Within HSE06 on r2SCAN geometries, an O atom (bonded to 3 In and 1 Ga at 1.93 to 2.33 Å) in low-density a-InGaZnO4 (ρ = 5.24 g/cm³) (undefected host, quenched structure no. 5) (remark: such values missed their lab check; a learned potential made the glass) is found to have an electric quadrupole coupling constant C_Q of the O-17 nucleus of -2.34 MHz. A S dopant on an O site (SO) in alpha-quartz SiO2 [P3221] (charge +1, spin 1/2, about C1 symmetry, nucleus: S with 2 Si at 2.17 to 2.18 Å, part of the defect and with the most spin) was studied in PBEsol on HSE06 geometries, where its ³³S NQCC equals -26.3 MHz and its N↑ − N↓ in the atom's Voronoi cell equals 0.713 electrons. An ordered monolayer of the carboxylic acid C12H24O2 (R-COOH → RCOO* + ½ H2, R = undecyl) on W(110) (clean surface) (packing density 4.04 molecules/nm², 2 per supercell) was studied in optB88-vdW on rev-vdW-DF2 geometries (remark: not checked against measurements; noisy by about 0.05 eV), where its substrate work function before coating equals 5.07 eV. Y migration by the vacancy mechanism in zinc-blende GaAs [F-43m] (path: the lowest for long-range travel, on Ga's site, paired with a vacancy of Ga, charge -3) was studied in hybrid DFT (HSE06), where its migration energy equals 2.32 eV. Bis(cyclopentadienyl)dimethylhafnium adsorbed on OH-terminated wz-CoO(0001), 5.7 bridge-bonded OH per nm², a model for cobalt's native oxide (lateral cell area: 1.40 nm²) was studied in r2SCAN+rVV10, where its change in surface dipole moment per simulation cell upon adsorption (positive when its positive end faces outward) equals 0.04 e Å and its ZPE correction to E_ads equals 0.02 eV. Within RPBE//rev-vdW-DF2, adsorbed CF2C(O)O on Cu(111) (remark: the same calculation in rev-vdW-DF2 missed its lab check) is found to have a formation energy relative to H2O(g), CH4(g), HF(g) and H2(g) of 6.48 eV. the gas-phase reaction WO2Cl2 → WOCl2 + O was studied in r2SCAN-D4//PBE0-D3(BJ) (remark: not checked against measurements; a ground state's spin is unsure), where its ΔrH(298 K) equals 701.5 kJ mol⁻¹. Within PBEsol on rescaled r2SCAN geometries, H trapped at a vacancy of Ta in TaB2 [P6/mmm] (remark: not checked against measurements; the real crystal is probably full of vacancies, unlike this ideal one) is found to have a base-10 logarithm of the number of vacancies per host atom needed to bind half of the hydrogen atoms at 100 °C of -17.0, a base-10 logarithm of the number of vacancies per host atom needed to bind half of the hydrogen atoms at 400 °C of -9.9 and a base-10 logarithm of the number of vacancies per host atom needed to bind half of the hydrogen atoms at 800 °C of -6.7. Within scalar-relativistic PBE0, the P + Sr system (two neutral atoms in free space) (lowest state found, E(AB) − E(A) − E(B)) (remark: not checked against measurements) is found to have a pair potential V(r) at r = 1.8 Å of 4.067 eV, a pair potential V(r) at r = 2 Å of 0.949 eV, a pair potential V(r) at r = 2.2 Å of -0.470 eV and a pair potential V(r) at r = 2.4 Å of -1.073 eV. An O atom (bonded to 3 In and 1 Ga at 1.90 to 2.33 Å) in indium gallium oxide (amorphous, 3 In per 1 Ga) (undefected host, quenched structure no. 3) was studied in r2SCAN with semicore states (remark: such values missed their lab check; a learned potential made the glass), where its electric quadrupole coupling constant C_Q of the O-17 nucleus equals -1.76 MHz. Ag on Mo's site at the 1/2⟨111⟩ edge dislocation in Mo [Im-3m] (1/2⟨111⟩(110) slip system, dislocation line along ⟨112⟩, one defect every 7.7 Å along the dislocation) was studied in DFT (PBEsol), where its distance between Ag and its closest neighboring atom in the bulk equals 2.77 Å and its Löwdin charge of Ag in the bulk equals 0.56 e. The H–Cl complex (H_i–Cl_C) in 4H-SiC [P63mc] (4H host, defect with charge +2 and Cs point-group symmetry) was studied in DFT (r2SCAN) (remark: the structure may be metastable in r2SCAN), where its H–Si bond length at the defect equals 1.470 Å and its total spin magnetic moment equals 0 μ_B. the N2 interstitial in amorphous In-Zn oxide with a cation ratio of In:Zn = 2:1 (next to a void, where at charge 0 it settles as molecular N2, both N atoms lacking metal bonds, Fermi level at the bottom of the conduction band, N2 gas as the reference state) was studied in DFT (r2SCAN) (remark: a learned potential made the glass; not checked against measurements; without dispersion; one site in one model), where its ΔEf (charge 0) equals 1.18 eV. A Zr vacancy defect (VZr) in ordered Hf0.5Zr0.5O2 [Pc] (spin state with total moment 1 μB for defect charge -3 and 0 μB for defect charge -4, metastable form of the defect at charge -4) was studied in HISS (remark: one charge is never the lowest (negative U); the host also self-traps holes; such values missed their lab check), where its vertical PL energy, valence band hole captured by the defect at q = -4 equals 0.73 eV and its vertical photoionisation energy for hole release from charge state -3 equals 4.24 eV. Within r2SCAN-D4//ωB97X-D3(BJ), the gas-phase dissociation SnCl3(NEtMe) → SnCl2(NEtMe) + Cl (remark: not checked against measurements) is found to have a bond dissociation energy at 0 K of 3.11 eV. An O atom (bonded to 2 Si at 1.60 to 1.67 Å with an angle of 135°; 1.6 Å from the defect's centre; 0.1 Å into the Si from the Si/SiO2 interface at the channel's lower face) at a Si dangling bond (backed by two Si and one O) (charge +1; 1.0 Å into the Si from the Si/SiO2 interface at the channel's lower face) in a stack of Al-doped HfO2/SiO2/Si(001) was studied in hybrid DFT (HSE06) (remark: one small model of the interface), where its ground-state IAO charge of O equals -0.85 e. Within ωB97M-V//r2SCAN+rVV10, butyl(dimethylamino)dimethylsilane adsorbed on amorphous Al2O3 with 7.2 OH per 100 Å² of surface (lateral cell area: 2.22 nm²) (remark: not checked against measurements; one patch of a glass that a learned potential made; the slab has a lower form) is found to have a molecular adsorption energy (negative if bound) of -1.57 eV. wurtzite-type Al0.75Sc0.25N with gallium substituted on 8.33% of the cation sites ((0001) film, 0% biaxial strain, one Al32Sc12Ga4N48 SQS) was studied in DFT (PBEsol) (remark: not checked against measurements), where its open-circuit longitudinal sound velocity along the c axis equals 8.76 km s⁻¹. Within RPBE//r2SCAN+rVV10, initially bare monoclinic ZrO2(-111), after adsorbing 0.8 HCl per nm² (1.33 nm² cell) is found to have a change in the vacuum level from the unmodified surface, with potentials aligned deep in the slab of 0.13 eV. Within PBE0-D3(BJ)/SMD//B3LYP-D4 with no outer waters, the aqueous conversion of [WO2(H3SiO4)2(H2O)2] (distorted octahedral, singlet, ligand bound by 2 O, protonated at O ×6) to [WO(H3SiO4)2(OH)2(H2O)] (octahedral, singlet, ligand bound by 2 O, protonated at O ×6) (balanced by liquid water; ligand, in any protonation state: silicate) (remark: not checked against measurements) is found to have a standard Gibbs free energy change at 25 °C of 0.1 kJ mol⁻¹. A Ru atom (bonded to 10 C) of gaseous bis(ethylcyclopentadienyl)ruthenium (Ru(EtCp)2) (isolated gas-phase molecule) was studied in PBEsol ΔSCF on r2SCAN+rVV10 geometries (remark: its lab check passed, but lacked some of these elements; its calibration, in a metal, may not carry over; less sure for a transition metal in a compound), where its EB(Ru 3d5/2) (E_vac = 0, calibrated to one experimental line) equals 285.43 eV. Within ωB97M-V//ωB97X-D3(BJ), the gas-phase dissociation MoCpBr2 → MoBr2 + Cp (remark: not checked against measurements) is found to have a bond dissociation energy at 0 K of 3.85 eV. Within rev-vdW-DF2, an ordered monolayer of the carboxylic acid C12H24O3 (R-COOH → RCOO* + ½ H2, R = 11-hydroxyundecyl) on Ru(0001) (clean surface) (packing density 5.29 molecules/nm², 1 per supercell) is found to have a N_gauche in the tails of 0 per cell, an avg. no. of bonds to substrate of 2 per molecule and an average O–Ru bond length (molecule–surface) of 2.10 Å. Chevrel-phase Mo3S4 (relaxed using the r2SCAN functional) was studied in PBEsol + Boltzmann transport with a constant mean free path (remark: the same calculation in r2SCAN missed its lab check; the mean Hall coefficient's sign depends on the scattering that is assumed), where its weak-field ordinary Hall coefficient at 295 K with the magnetic field along the a axis equals -2.41 ×10⁻¹⁰ m³/C, its initial slope dρ_H/dB of the ordinary Hall resistivity at 295 K for B ∥ c (negative if electron-like) equals 1.69 ×10⁻¹⁰ m³/C and its orientation-averaged normal Hall coefficient at 295 K (low field, negative for n-type conduction) equals -1.04 ×10⁻¹⁰ m³/C.